one-shot HSE06 on r2SCAN+rVV10 orbitals and geometries predicts that a free-standing (-111) film of 6 cation layers cut from monoclinic (P21/c) ZrO2 (bare, doped with 2 La for Zr and 1 O vacancy per 44 Å² cell, dopants in the second cation layer) (remark: not checked against measurements; includes a move of the O vacancy to the surface; the k-mesh can miss a band edge) has an ionization potential (IP) at the face nearest the dopants of 7.57 eV, an electron affinity of the far surface of 2.41 eV and a theoretical electronic band gap (counting any surface states) of 5.18 eV. r2SCAN meta-GGA predicts that a Ga atom (bonded to 4 O; 3.68 Å from the defect) at an O vacancy holding two H (charge 0; as two H on metals; the missing O was bonded to 3 Ga; nearest metals Ga at 1.7 Å, Ga at 2.1 Å, Ga at 2.9 Å, Ga at 3.2 Å and Ga at 3.5 Å) in glassy Ga2O3 (remark: not checked against measurements; a learned potential made the glass; with the core hole its sign may differ) has an initial-state gallium 1s core-electron binding energy minus its mean value in the film without defects of 0.30 eV and an initial-state gallium 1s core-electron binding energy minus that of the same atom without the defect of 0.16 eV. r2SCAN meta-GGA predicts that an In atom (bonded to 5 O; 3.36 Å from the defect) at interstitial H (charge -1; as a hydroxyl; nearest metals In at 2.6 Å, In at 3.0 Å, In at 3.0 Å, In at 3.3 Å and In at 3.3 Å) in a-In-Zn-O (cation ratio In:Zn = 5:1) (remark: such values missed their lab check, which had only other elements; a learned potential made the glass; the structure isn't a minimum in HSE06; it may ionize in a larger cell; metals trap two of the electrons, and in HSE06 such forms are almost never as stable as charge +1; includes a lasting rearrangement of the glass; the sign means little, as η is near 1) has a C_Q(¹¹⁵In) of 228 MHz and a ηQ of 0.98. rev-vdW-DF2//r2SCAN+rVV10 gives SiMe3(NMe2) adsorbed on bare rutile GeO2(110) (coverage 0.93 per nm², reacted: split into SiC3H9 (on O) and C2H6N (on Ge), 1 Si-N bond opened) (remark: not checked against measurements; depends on the slab's thickness; other products may be lower) an adsorption energy of the reacted state relative to the gas-phase molecule (negative if exothermic) of -1.98 eV.